Computed values

AlGaO3, thin film exposing the (0001) face, around 9 angstroms thick, outermost gallium swapped out for scandium | PBE | average nearest-neighbor distance 1.893 Å | thickness excluding van der Waals radii 7.671 Å | minimum distance d_min from a substitution site to any atom in the rest of the slab 1.911 Å